compound & symmetry & system & method & remark & result \\
\hline
(100)-oriented Pd8Mg surface & I4/mmm & 8.2 Å film & SCAN+rVV10 & - & workfunction 4.72 eV \\
(001)-oriented Cu5Pd4 surface & Immm & 10.6 Å film & HSE06 hybrid DFT & - & density of states within about 0.2 eV of the Fermi energy 0.282 states/eV per atom \\
Ag3CuSr4Ba4Sb4 & P-43m & - & revPBE0 & - & median energy of optical excitations 1.881 eV \\
AlFe2B2 MAB phase & - & - & PBEsol+DMFT & - & maximum long-time d-shell magnetic moment in the paramagnetic phase 0.659 Bohr magnetons; max. instantaneous d moment 1.765 Bohr magnetons \\
In2CuAu8 & Immm & neutral In on the Au site (In_Au) (12-fold site), 33-atom cell, from the pure elements & PET-OMAD-S (machine-learned potential) & - & E_form -0.03 eV \\
FeRu3Co2Ni2 & Fmm2 & - & BEEF-vdW & doubtful: it includes the strain energy of another functional's geometry & E_f 0.16 eV per atom \\
PbO2 & Pnma & Al substituting for Pb, 1 in 8 & DFT-LDA & - & density of states within about 0.4 eV of the Fermi energy 0.611 states/eV per atom \\
NiMoAs & P-62m & - & GGA-PBEsol & - & C33 324.9 GPa; C44 99.25 GPa; ν_VRH 0.331; longitudinal wave velocity of the polycrystalline aggregate 6.020 km s⁻¹; transverse wave speed cT in a polycrystalline solid 3.028 km s⁻¹; Debye temperature ΘD from the average sound velocity 428.2 K \\
CuSiAsS & R3m & - & HISS & - & electron effective mass m* 0.26 m_0 \\
(010)-oriented CdAuKS2 surface & P2/c & 10.7 Å film & r²SCAN+rVV10 & - & calculated band-gap energy 2.48 eV \\
SrBi2ZrO6 & R3 & - & SevenNet-l3i5 (machine-learned potential) & doubtful: the cell is unstable against strain in DFT & G_VRH 19.59 GPa; Hill-averaged Young's modulus 54.21 GPa; C11 128.4 GPa; C12 99.20 GPa; C13 45.45 GPa; C33 95.45 GPa \\
Al8Mo3 & C2/m & Au-for-Mo substitution (Au_Mo) (11-fold site), 1 in 9 & HSE06 hybrid DFT & - & substitutional energy 1.52 eV \\